Computed values

formula  symmetry  system  theory  remark  result
strontium gallate  Pnma  -  r²SCAN  -  E_form -2.36 eV/atom
TaMn2Se6  C2/m  -  r2SCAN+rVV10  -  theoretical density 6.44 g/cm³; energy above the convex hull of competing phases 25 meV per atom; cohesive energy per atom 4.25 eV/atom; density of states at the Fermi energy 0.35 per eV per atom
barium dioxide  P42/mnm  -  r²SCAN  -  net magnetic moment μ 0.00 μB/atom
LuHf2IrGeAs  Pmmn  -  r²SCAN  -  average volume per atom 19.8 Å³ per atom
NbHf4C4N  Cm  -  GGA-PBEsol  -  theoretical density 12.21 g/cm³; energy above the convex hull of competing phases 10 meV per atom; density of states at the Fermi energy 0.23 per eV per atom
OsMo3Ta4  Pmmm  -  r²SCAN  -  bulk modulus B0 257 GPa
Pb2Re2O7  Fd-3m  -  r²SCAN  -  average volume per atom 13.3 Å³ per atom
Sc3FeNiLi3O8  C222  -  r2SCAN+U  -  average volume per atom 9.9 Å³ per atom
V8Sc11C19  R3m  hydrogen interstitial defect (H_i)  r²SCAN  -  binding energy of an extra hydrogen atom to the host lattice 1.46 eV; V(host + one H atom) − V(host) 0.7 Å3; net spin moment change of the simulation cell after inserting one hydrogen atom -0.46 Bohr magnetons
TaTe2I2  C2/m  (001) slab  r2SCAN+rVV10  -  surface energy per unit area 0.13 J m⁻²
Cr2MgN3  P-3m1  -  r²SCAN  -  theoretical density 5.22 g/cm³; energy above the convex hull of competing phases 11 meV per atom; cohesive energy per atom 4.70 eV/atom; density of states at the Fermi energy 0.54 per eV per atom
Ni2ZnGe3  R-3m  (0001) surface  RPBE  on (0001), next to Ge and Ni  DFT-RPBE energy of side-by-side H2 dissociation products 0.83 eV